- Si-I, Zn-Ni pair (Zn_Si–Ni_i), μ_tot(q = 0) = 2 μB, μ_tot(q = -1) = 1 μB: HISS (remark: the spin is unsure) mass-weighted displacement ΔQ between the charge states (0/-1) 1.90 amu^½ Å, largest displacement of an atom between the charge states (0/-1) 0.15 Å
- Mo (space group Im-3m), surface step with line direction [-111] on the (211) plane, no reconstruction, monolayer-high, from the (312) vicinal surface with 6.6 Å wide terraces: RPBE on rescaled PBEsol geometries (remark: the same calculation in r2SCAN+rVV10 missed its lab check) step formation energy per period 166 meV, step formation energy per length 60.5 meV/Å
- GaN (space group P63mc), ordered alloy formed by replacing 1 out of every 2 Ga atoms with Sc, wurtzite, charge-neutral GaScN2 cell, space group P3m1, Sc occupying entire (0001) planes, (10-10)[-12-10] shear with all other stress components relaxed: GGA-PBEsol (remark: not checked against measurements; earlier instabilities weren't tested) ideal shear strength (first peak of the true stress) 7.60 GPa, engineering shear strain at the peak stress 17.5 %, change in the ideal shear strength from the pure host's -60.4 %
- gas-phase reaction HN(CH3)2 + cyclo[OSiH2OSiH2OSiH2] → CH3N(CH3)SiH2OSiH2OSiH2OH, second reactant: a molecular model of a siloxane ring of three Si; surface modeled: silica: CCSD(T)//ωB97X-D3(BJ) (remark: not checked against measurements) activation enthalpy at 298 K (from separated reactants, singlet path) 83.9 kJ/mol
- SiF2I on the mixed nickel/silicon-terminated NiSi (111) surface: RPBE//rev-vdW-DF2 (remark: the same calculation in rev-vdW-DF2 missed its lab check) formation energy (against HF(g), SiH4(g), HI(g) and H2(g)) -3.30 eV
- alpha-quartz SiO2 (space group P3221), interstitial O, net spin 1 μB at charge -1 and 0 μB at charge -2, in a metastable form at charge -1: DD-r2SCAN (remark: such barriers missed their lab check, and real ones can be far lower) classical capture barrier from the configuration-coordinate curves (electron capture at charge -1) 0.40 eV, Marcus capture barrier (electron capture at charge -1) 0.54 eV, Marcus capture barrier (hole capture at charge -2) 1.81 eV
- amorphous InGaO_x (In/Ga = 1/1), O atom (bonded to 3 Ga; 2.20 Å from the defect) at interstitial H (charge -1; as a hydroxyl; nearest metals In at 2.7 Å, In at 2.7 Å, Ga at 2.9 Å, In at 3.0 Å and In at 3.0 Å): r²SCAN (remark: not checked against measurements; a learned potential made the glass; metals trap two of the electrons, and in HSE06 such forms are almost never as stable as charge +1; without the cell's charged background, about 0.2 eV higher per unit of positive charge; with the core hole its sign may differ) initial-state O 1s binding-energy shift (relative to its element's mean in the defect-free film) 0.12 eV, initial-state O 1s binding-energy shift (relative to the same atom without the defect) 0.18 eV
- a-C:H with a hydrogen content of 36 at.% (simulation cell C96H54), one H2O molecule, lowest-energy interstitial site of one cell, centre 2.15 Å from the nearest pristine host atom, shortest contact with the host H···C 2.06 Å: PBE0-D3(BJ) on r2SCAN+rVV10 geometries (remark: not checked against measurements; the glass is a bond-switching model; for the intact gas, which may also react with the glass) solution energy (from the free gas, negative if bound) -0.37 eV
- scandium-doped wurtzite GaN (50% of cation sites), (0001) monodomain film, in-plane biaxial strain +3%, a single quasi-random Ga24Sc24N48 configuration: LDA (remark: not checked against measurements) piezoelectric constant e33 4.73 C/m², piezoelectric constant e31 -0.77 C/m², piezoelectric constant e15 -0.08 C/m², piezoelectric constant e31,f of a clamped film -5.46 C/m²
- Ag (space group Fm-3m), free-standing 3.08 nm thick (100) film, 15 atomic layers, 300 K, current along [001]: RPBE on rescaled r2SCAN geometries (remark: not checked against measurements) ballistic conductance per width 31.8 G₀/nm, ballistic conductance per cross-sectional area 0.779 ×10¹⁵ S/m², ratio to the bulk's ballistic conductance per area 0.948, ratio to the bulk's conductivity (at the same constant relaxation time) 0.916
- B4 ZnO, Mg-vacancy pair (MgZn–VZn), charge -1, spin 1/2, about Cs symmetry, nucleus: Zn with 4 O at 1.92 to 2.01 Å, 2.01 Å from the atom with the most spin: PBEsol on HSE06 geometries (remark: the isotropic part lacks core polarization) isotropic ⁶⁷Zn hyperfine coupling a -12.3 MHz, axial ⁶⁷Zn hyperfine coupling b (A∥ = a + 2b) 2.46 MHz
- bare Cu(111) slab, bis(ethylcyclopentadienyl)ruthenium adsorbed on a full inhibitor layer of benzenethiol (bound by PhSH → C6H5S* + ½ H2; 5.4 per nm²), 1.48 nm² supercell: transition-state theory on rev-vdW-DF2//r2SCAN+rVV10 (remark: not checked against measurements; with estimated vibrations) log10 of the rate constant of molecular desorption in s⁻¹ (150 °C) 12.8
- amorphous InGaO_x (In/Ga = 2/1), O atom (bonded to 3 In and 1 Ga; 3.59 Å from the defect) at an O vacancy holding one H (charge +1; as H on metal; the missing O was bonded to 1 In and 2 Ga; nearest metals Ga at 2.1 Å, Ga at 2.5 Å, In at 3.1 Å, Ga at 3.2 Å and Ga at 3.6 Å): r²SCAN (remark: such values missed their lab check; a learned potential made the glass) quadrupole coupling C_Q of ¹⁷O -1.97 MHz, field-gradient asymmetry η 0.61
- CaSi2 (space group R-3m), Ca on Si's site paired with one Si vacancy: r²SCAN (remark: not checked against measurements) binding energy (positive if they attract) (Si vacancy and Ca on Si's site) 2.24 eV
- gas-phase reaction SiH2(NMe2)2 + HF → SiHF(NMe2)2 + H2: PBE0-D3(BJ) (remark: not checked against measurements; the barrier from the reactants' complex may be much higher) activation enthalpy at 298 K (one step, from separated reactants) 89.8 kJ/mol, activation entropy at 298 K and 1 bar (one step, from separated reactants) -151 J/(mol K)
- CH2C(CH2)NH2 adsorbed on Si-terminated NiSi2(111): RPBE//rev-vdW-DF2 (remark: the same calculation in rev-vdW-DF2 missed its lab check) formation energy (against CH4(g), NH3(g) and H2(g)) 3.39 eV
- baddeleyite-type HfO2, B interstitial defect (B_i), charge -2, spin 1/2, about C1 symmetry, nucleus: Hf with 7 O at 2.12 to 2.34 Å and 1 B at 2.26 Å, 2.26 Å from the atom with the most spin: PBEsol on HSE06 geometries (remark: this charge is never the stable one) net spin on the atom (in its Voronoi cell) 0.048 electrons
- 4H-SiC, Pt substituting for Si (PtSi), at the h site of Si, total magnetic moment 2 μ_B for q = 0 and 3 μ_B for q = -1: r²SCAN (remark: the spin is unsure; such barriers missed their lab check, and real ones can be far lower) classical capture barrier from the configuration-coordinate curves (electron capture at charge 0) 0.71 eV, Marcus capture barrier (electron capture at charge 0) 0.84 eV, Marcus capture barrier (hole capture at charge -1) 1.16 eV
- Fe_Ti at the 90° head-to-tail (101) DW in tetragonal PbTiO3, -1 charge state, defect on the (0.5, 0.5, 0.5) site of the nonpolar parent phase's unit cell, one defect for every 89 Å² of wall: LDA on r2SCAN+rVV10 geometries (remark: not checked against measurements; the periodic cell distorts the wall's potential step; uncorrected for its images' field, which can attract the wall) binding energy to the wall (positive if they attract) 0.044 eV, size of its energy difference between the two domains 0.007 eV
- hexagonal InN, P substituting for N (PN), neutral charge state, isotropic average: r2SCAN + T-matrix and Boltzmann transport (remark: this method missed its lab check) threshold defect concentration (lowering the lattice thermal conductivity at 300 K by 10%) 1.1e+19 cm⁻³, threshold defect concentration (lowering the lattice thermal conductivity at 300 K by 50%) 1.7e+20 cm⁻³
- bare (111) face of Pt, one impact of a neutral 14.3 eV Xe atom, incidence angle 45° from the surface normal, impact parameters 0.92 and 1.05 Å to two top-layer Pt atoms, slab at 0 K, depth measured from the topmost host atom, positive inward: r2SCAN molecular dynamics (remark: one trajectory, not a mean) distance from the projectile to its nearest atom (at 1.3 fs) 4.42 Å, distance from the projectile to its nearest atom (at 16.5 fs) 3.92 Å, distance from the projectile to its nearest atom (at 30.6 fs) 3.51 Å, distance from the projectile to its nearest atom (at 44.8 fs) 3.18 Å, distance from the projectile to its nearest atom (at 59 fs) 2.83 Å, distance from the projectile to its nearest atom (at 73.6 fs) 2.24 Å
- neutral Ni atom interacting with a neutral Pb atom in vacuum, lowest electronic state located, positive if the negative end points away from Pb: scalar-relativistic r2SCAN dipole moment (0.35 Å apart) -2.49 D, dipole moment (0.4 Å apart) -1.80 D, dipole moment (0.45 Å apart) -2.65 D, dipole moment (0.5 Å apart) -3.16 D, dipole moment (0.6 Å apart) -1.77 D, dipole moment (0.7 Å apart) -0.40 D
- F_O defect in amorphous Ga2O3, charge state +1, fluoride ion, F–Ga bond lengths 1.94, 1.96 and 2.19 Å: r²SCAN (remark: a learned potential made the glass) highest harmonic wavenumber of the defect's atoms, with the host held 405 cm-1, Bader charge of that F -0.79 e
- sublimation Cu2(C8H17N2O)2(s) → Cu2(C8H17N2O)2(g) (C8H17N2O has SMILES COC(=NC(C)C)[N-]C(C)C), crystalline molecular solid, P-1 symmetry, primitive-cell Z = 4: rev-vdW-DF2 (remark: this method missed its lab check on differences between like compounds; this functional's sublimation energies depend on the pseudopotentials) static sublimation energy (no vibrations) 143.1 kJ/mol, sublimation enthalpy at 298 K (estimated as the static energy minus 2RT) 138.1 kJ/mol, energy to separate the crystal into unrelaxed molecules 151.5 kJ/mol, energy change of a free molecule on relaxing from its shape in the crystal -8.4 kJ/mol